Task: estimate the PBE0@PBE result for a sheet of LuNaAsCl (remark: doubtful).
Answer: electron affinity 3.76 eV

Task: estimate the r2SCAN meta-GGA result for a sheet of Zr4S5Se3.
Answer: electron affinity 5.25 eV

Task: estimate the PBE+SOC result for a 2D sheet of ordered WSe1.5Te0.5 (remark: doubtful).
Answer: electron affinity 3.75 eV

Q: What does r2SCAN meta-GGA give for a 2D sheet of MoSSe (biaxially strained in plane by +4.8%)?
A: The electron affinity is 4.90 eV.

Task: estimate the HSE06 hybrid DFT result for a 2D sheet of Bi2Sb4Se3Te6 (biaxially strained in plane by +1%).
Answer: electron affinity 4.53 eV

Task: estimate the TPSS result for a 2D sheet of indium monosulfide (uniaxial strain of -1.5% in the sheet plane, transverse to the shortest primitive vector).
Answer: electron affinity 4.24 eV

Task: estimate the DFT (PBE) result for a 2D sheet of ordered W0.5Mo0.5S2 (biaxially strained in plane by +1%).
Answer: electron affinity 4.27 eV

Q: What does HSE06@PBE give for a 2D sheet of MoSTe (biaxially strained in plane by -2%) (remark: doubtful)?
A: The electron affinity is 2.96 eV.